Simulation summary

- a free-standing (101) film of 6 cation layers cut from rutile (P42/mnm) TiO2, 2×1 cell, with 5 HF taken up on each face per 50 Å² cell: LDA on r2SCAN+rVV10 geometries (remark: not checked against measurements; some molecules are loosely bound and turn easily; sensitive to the arrangement of H) magnitude of the vacuum-level offset between the two faces 0.00 eV